| Crystal | Symmetry | Case | Functional | Remark | Result |
|---|---|---|---|---|---|
| a-In–Ga–Zn–O with cation ratio In:Ga:Zn = 3:2:1 | - | O atom (neighbours Zn at 1.95 Å (which has 5 O), In at 2.02 Å (5 O), In at 2.34 Å (6 O); 1.89 Å from the defect) at an O vacancy (charge +2; the missing O was bonded to 3 In and 1 Ga; nearest metals In at 2.1 Å, In at 2.5 Å, In at 2.5 Å, Ga at 2.8 Å and Ga at 3.7 Å), 1 eV broadening, energies calibrated against the measured ZnO peak | LAK with a full core hole on r²SCAN geometries | not checked against measurements; a learned potential made the glass | O K-edge σ_abs at peak 1 of 3 0.89 Mb; O K-edge XAS peak cross-section (peak 2 of 3) 0.51 Mb; O K-edge XANES peak cross-section (peak 3 of 3) 0.56 Mb |
| the gas-phase dissociation ScH(NEtMe)2⁻ → ScH(NEtMe)⁻ (rearranged) + NEtMe | - | - | ωB97M-V//ωB97X-D3(BJ) | not checked against measurements | ΔE of dissociation at 0 K 3.45 eV |
| clean Cu(100) surface | - | surface Cu atom (bonded to H and 8 Cu, and to Si of the adsorbate; 0.1 Å above the adsorbate-free surface's top heavy atom; one of 4 alike) beside reacted Si2H6 (split into 2 × SiH3 (on Cu)), adsorbed at a surface density of 0.99 × 10¹⁴ per cm² | RPBE ΔSCF on r²SCAN+rVV10 geometries | its lab check passed, but had no case like this; other products may be lower | Cu 2p3/2 BE (vs. EF, one-point calibration to experiment) 933.03 eV; ΔBE(Cu 2p3/2) vs. the substrate peak 0.22 eV |
| a-In–Ga–Zn–O with cation ratio In:Ga:Zn = 1:1:4 | - | O atom (bonded to 1 In and 3 Zn; to 1 In and 2 Zn without the defect; 2.58 Å from the defect) at interstitial H (charge -1; as H on metal; nearest metals Zn at 1.6 Å, Zn at 1.7 Å, In at 2.9 Å, In at 2.9 Å and Zn at 3.0 Å) | HSE06 on r²SCAN geometries | such values missed their lab check; a learned potential made the glass; usually not the lowest form at this charge | ¹⁷O C_Q 2.67 MHz |
| bare Ni(111) surface | - | ordered monolayer of the phosphonic acid C12H11O3P (R-PO(OH)2 → RPO3H* + ½ H2, R = biphenyl-4-yl), molecules packed at 3.21 per nm², 1 to a cell | rev-vdW-DF2 | not checked against measurements | ΔE_rxn per molecule (vs uncoated surface + gas, negative if favourable) -2.10 eV; areal reaction energy ΔE/A (uncoated surface and gas as reference, ΔE < 0 favorable) -6.7 eV/nm²; work function of the bare surface 5.37 eV |
| reaction Hf(NH3)(Cp)* → Hf(Cp)* + NH3* on Hf/N-terminated HfN(100) | - | - | rev-vdW-DF2 | this method puts whole depositions too far uphill | reaction energy for separately adsorbed reactants and products -0.23 eV |
| non-crystalline In-Zn oxide of metal composition In:Zn = 1:3 | - | O atom (bonded to 4 Zn; 2.66 Å from the defect) at an O vacancy with one H 2.5 Å away (charge -1; as H on metal; the missing O was bonded to 1 In and 3 Zn; the metals nearest to the vacant site are Zn at 1.5 Å, Zn at 1.7 Å, In at 2.1 Å, Zn at 2.1 Å and Zn at 3.1 Å) | r²SCAN | not checked against measurements; a learned potential made the glass; it may ionize in a larger cell; metals trap two of the electrons, and in HSE06 such forms are almost never as stable as charge +1; without the cell's charged background, about 0.2 eV higher per unit of positive charge; with the core hole its sign may differ | O 1s binding energy shift in the initial-state approximation, relative to the O mean in the pristine film -0.10 eV; O 1s BE shift (initial state only, same atom, defective minus pristine) 0.26 eV |
| Al(MeCp)Cl adsorbed on Al-terminated D023-ZrAl3(110) | - | - | rev-vdW-DF2 | - | nearest surface Zr distance from adsorbate Al 2.71 Å; shortest aluminum-aluminum bond from adsorbate to surface 2.83 Å; nearest surface Al distance from adsorbate Cl 2.41 Å; longest intra-adsorbate C-C bond length 1.49 Å; max. Al-C bond length (adsorbate) 2.44 Å; Al-Cl bond length of the adsorbed species 2.39 Å |
| monoclinic ZrO2 | P21/c | C_O–Si_Zr complex, charge -1, spin 1/2, on the O site with 4 Zr at a mean 2.21 Å, about C1 symmetry, nucleus: Zr with 6 O at 2.03 to 2.35 Å and 1 C at 2.35 Å, 2.35 Å from the atom with the most spin | PBEsol on HSE06 geometries | this charge is never the stable one; the isotropic part lacks core polarization | anisotropic component (A∥ − A_iso)/2 of the ⁹¹Zr hyperfine tensor -3.68 MHz |
| a single Nb adatom on Pd(111) | - | - | RPBE | the same calculation in r2SCAN+rVV10 missed its lab check on metal adatoms; the program warned about an electronic state; the slab's magnetism may be an artefact | adsorption energy relative to the free atom (negative = bound) -5.647 eV |
| clean TiN(100) | - | Cl atom (bonded to Ti of the surface; one of 2 alike) of reacted SOCl2 (split into OS (on Ti) and 2 × Cl (on Ti)), adsorbed at a surface density of 0.86 × 10¹⁴ per cm² | r²SCAN ΔSCF on r²SCAN+rVV10 geometries | not checked against measurements; other products may be lower | Cl 2p3/2 binding energy shift relative to Cl bonded to S in gas-phase SOCl2 (work function of the adsorbate-free surface added) -5.90 eV; Cl 2p3/2 BE shift, initial-state part (adsorbate-free surface WF added, reference: Cl bonded to S in gas-phase SOCl2) -3.70 eV; Cl 2p3/2 BE shift due to final-state effects, referenced to Cl bound to S in SOCl2 vapor (WF of the adsorbate-free surface added to the BE) -2.20 eV |
| β-Ga2O3 (010) surface without adsorbates | - | surface Ga atom (bonded to 5 O; 1.7 Å below the adsorbate-free surface's top heavy atom) beside intact adsorbed HfCl4, adsorbed at a surface density of 0.73 × 10¹⁴ per cm² | HSE06 ΔSCF on r²SCAN+rVV10 geometries | its lab check passed, but had no case like this; the surface is metastable, as it has a lower form; its calibration, in a metal, may not carry over; at best metastable, as a reacted form is lower; a bond of the surface opens | Ga 2p3/2 BE (vs. E_vac of the adsorbate-free surface, one-point calibration to experiment) 1123.63 eV |
| gaseous ZnMe2(PH3) | - | name: dimethyl(phosphine)zinc | binary-encounter-Bethe (BEB) theory on Hartree-Fock orbitals with an ωB97M-V threshold | this method missed its lab check | peak electron-impact total ionization cross section (TICS) 13.9 Å² |
| W2N | I41/amd | free-standing [100] nanowire (d = 0.8 nm), W12N6 per period, 18 atoms in total | PBEsol on rescaled r²SCAN geometries | this method missed its lab check on elements' work functions; partly reconstructed from the ideal cut | workfunction ϕ 4.21 eV |
| the reaction CH3OH* → CH2OH* + H* on Al/Cu-terminated θ-CuAl2(101) | - | - | harmonic transition-state theory on optB88-vdW//rev-vdW-DF2 | the same calculation in rev-vdW-DF2 missed its lab check on barriers | log10 of the forward rate constant in s⁻¹ at 200 °C -5.7; log10 of the forward rate constant in s⁻¹ at 300 °C -2.5; log10 of the forward rate constant in s⁻¹ at 400 °C -0.3; log10(k_rev/s⁻¹) at 300 °C, per site at unit coverages -0.3; log10 of the reactive sticking coefficient at 300 °C -12.5 |
| freestanding rutile-type SnO2 (P42/mnm) nanosheet with (110) faces and a thickness of 6 cation layers | - | 2×1 in-plane supercell, bare slab, 2 Ga replacing Sn plus 1 O vacancy in a 43 Å² cell, dopants in the film's middle layers | one-shot HSE06 on r²SCAN+rVV10 orbitals and geometries | not checked against measurements | solution energy (taking up β-Ga2O3 and giving off rutile SnO2) 0.847 eV per Ga |
| a-In–Ga–Zn–O with cation ratio In:Ga:Zn = 2:1:2 | - | O atom (bonded to 2 In, 1 Ga and 1 Zn at 2.02 to 2.16 Å), undefected host, quenched structure no. 6 | r²SCAN with semicore states | such values missed their lab check; a learned potential made the glass; the sign means little, as η is near 1 | ¹⁷O C_Q 2.18 MHz |
| zinc-blende ZnS | F-43m | La diffusing interstitially, path: the lowest for long-range travel, charge +3 | HSE | not checked against measurements | lowest eigenvalue of the saddle-point elastic dipole tensor relative to the orientation-averaged ground state (positive for lattice expansion) -2.8 eV; middle eigenvalue of ΔP = P_saddle − ⟨P_ground state⟩, with ⟨ ⟩ the average over orientations (positive for lattice expansion) -0.3 eV; max. principal value of the migration dipole tensor, transition state minus orientational average of the ground state (> 0 for expansion) 7.4 eV |
| a-In–Ga–Zn–O with cation ratio In:Ga:Zn = 2:1:3 | - | Ga atom (bonded to 4 O; 2.98 Å from the defect) at interstitial H (charge +1; as a hydroxyl; nearest metals Zn at 2.4 Å, In at 2.5 Å, Zn at 2.7 Å, In at 2.7 Å and Ga at 3.0 Å) | LAK on r²SCAN geometries | such values missed their lab check; a learned potential made the glass; includes a lasting rearrangement of the glass | ⁷¹Ga quadrupolar coupling constant C_Q -9.7 MHz |
| the reaction Rh(acac)(cod)* → Rh(cod)* + acac* on Rh(211) precovered with 1.1 acac per nm² | - | 1.78 nm² cell, acac: acetylacetonate, cod: 1,5-cyclooctadiene | harmonic transition-state theory on RPBE//rev-vdW-DF2 | the barrier may be far too high, as the path may not begin at the reactant's lowest pose; may be too fast, as any rise to the separated fragments isn't counted; the reactant is unbound in this method, so this means little | log10 of the forward rate constant in s⁻¹ at 200 °C -1.5; log10 of the forward rate constant in s⁻¹ at 300 °C 1.3; log10 of the forward rate constant in s⁻¹ at 400 °C 3.2 |
| bare wurtzite ZnO(10-10) | - | reaction GaMe3 → GaMe2* + Me* (dissociative adsorption), 1.34 nm² cell | transition-state theory on r²SCAN+rVV10 | this method missed its lab check on barriers; a lower path may exist | log10(k/s⁻¹) from the adsorbed state at 100 °C 6.0; log10(k/s⁻¹) from the adsorbed state at 200 °C 7.4; log10(k/s⁻¹) from the adsorbed state at 300 °C 8.3; log10(k/s⁻¹) from the adsorbed state at 400 °C 8.9 |
| otherwise H-terminated 4H-SiC(0001) with bilayer steps | - | reaction H(g) + SiH2Cl* → SiH2* + HCl(g) (abstraction by a radical) at a surface C atom at a step's edge, H on an adjacent C, 2.62 nm² surface cell | transition-state theory on ωB97M-V//r²SCAN+rVV10 | r2SCAN+rVV10 missed its lab check on barriers | log rate (base 10, s⁻¹ per free site) with the gas at 1 Torr as the initial state, at 1100 °C 2.9; log rate (base 10, s⁻¹ per free site) with the gas at 1 Torr as the initial state, at 1350 °C 3.3; log rate (base 10, s⁻¹ per free site) with the gas at 1 Torr as the initial state, at 1600 °C 3.7 |
| InN(10-10) surface without adsorbates | - | reaction SiH2Cl2(g) → SiH2Cl* + Cl* (dissociative adsorption; SiH2Cl goes to the N atom and Cl to the In atom) at two bonded surface atoms (bare In and bare N), 1.61 nm² surface cell | r²SCAN+rVV10 | - | interatomic distance of the newly created Si-N bond in the reaction product 1.71 Å; interatomic distance of the newly created Cl-In bond in the reaction product 2.51 Å |
| amorphous Si30B8O72 (borosilicate glass, 4 B : 15 Si) | - | one CO2 molecule, at one cell's bottleneck, in a ring of 9 Si, 1 B and 10 O atoms, centred 1.81 Å from the nearest atom of the undisturbed glass, closest contact C to O 2.49 Å, at the transition state | r²SCAN+rVV10 | the glass is a bond-switching model | rigid-host harmonic ω_max of the guest 2410 cm^-1; rigid-host harmonic frequency ω of guest mode 2 (in descending order of frequency) 1350 cm^-1; ω_harm of the guest (3rd highest mode, fixed host) 630 cm^-1; 4th highest guest harmonic frequency in the frozen-host approximation 620 cm^-1; 5th highest guest harmonic frequency in the frozen-host approximation 250 cm^-1; 6th highest guest harmonic frequency in the frozen-host approximation 210 cm^-1 |
| C2H5 adsorbed on Mo(110) precovered with 1.7 PhEt per nm² | - | 1.75 nm² cell, PhEt: ethylbenzene | r²SCAN+rVV10//rev-vdW-DF2 | the same calculation in rev-vdW-DF2 missed its lab check on clean surfaces; the search may have missed a lower arrangement of the layer | E_f (vs. CH4(g), H2(g)) 0.59 eV |
| nitrogen dangling bond with two Ga neighbours and one Al neighbour plus an added F atom, near the interface of Si3N4 grown on the polar faces of Al0.25Ga0.75N | - | distance from interface 2 1.1 Å, within Al0.25Ga0.75N, (000-1) N-face in contact with Si3N4 | r²SCAN | one site in one model; shallow levels aren't counted; a lower structure may be missing; the passivant doesn't stay bonded at the defect; the defect moves or rebonds away from this site; a nearby site is lower; a lower state of another sort isn't counted; its depth differs with its charge | equilibrium trap charge state with the Fermi level at Ev of Al0.25Ga0.75N 0.00 e; thermodynamically stable charge state at EF = E_CBM in Al0.25Ga0.75N -2 e |
| wurtzite AlN co-doped with Ca (8.33% of cation sites) and Hf (8.33% of cation sites) | - | film orientation (0001), biaxial strain +3%, one Al40Ca4Hf4N48 SQS, switching path: uniform, via layered hexagonal | r²SCAN+rVV10 | - | mean displacement of the anion sublattice relative to the cation sublattice 0.990 Å; effective charge of an anion over its travel -3.09 e |
| aminated m-HfO2(001) with 3.8 bridging NH2/nm² and 3.8 bridging OH/nm² | - | C atom (bonded to H and 2 C) of intact adsorbed hexafluoroacetylacetone (enol), adsorbed at a surface density of 0.95 × 10¹⁴ per cm² | HSE06 ΔSCF on r²SCAN+rVV10 geometries | not checked against measurements; the surface is metastable, as it has a lower form; at best metastable, as a reacted form is lower; a bond of the surface opens | C 1s core-level shift (CLS) referenced to C bonded to H and 2 C atoms in gas-phase hexafluoroacetylacetone (Hhfac) -2.73 eV |
| TaC | Fm-3m | point defect Sn_Ta | r²SCAN | - | q_Bader(Sn) 1.83 e; μ(Sn) 0 μ_B; relaxation volume 4.4 Å3; d_min(Sn-C) 2.26 Å |
| Nb | Im-3m | in shear on (110) along [001], other stresses relaxed | RPBE | - | true shear stress at a shear strain of 21% 7.46 GPa; true shear stress at a shear strain of 24.5% 9.73 GPa; true shear stress at a shear strain of 28% 11.9 GPa; true shear stress at a shear strain of 31.5% 13.7 GPa |
| ScN | Fm-3m | under [100] uniaxial tensile stress | r²SCAN | - | stiffness of the softest long-wavelength acoustic mode at a tensile strain of 2.5% 131.9 GPa |
| gaseous SiF(OH) | - | name: fluoro(hydroxo)silicon | G0W0@ωB97X-D3(BJ)//ωB97X-D3(BJ) | - | EB of occupied level 1 (numbered from the HOMO, degenerate levels grouped) 10.5 eV; EB of occupied level 2 (numbered from the HOMO, degenerate levels grouped) 13.4 eV; EB of occupied level 3 (numbered from the HOMO, degenerate levels grouped) 13.9 eV; EB of occupied level 4 (numbered from the HOMO, degenerate levels grouped) 16.0 eV; EB of occupied level 5 (numbered from the HOMO, degenerate levels grouped) 17.9 eV; EB of occupied level 6 (numbered from the HOMO, degenerate levels grouped) 19.5 eV |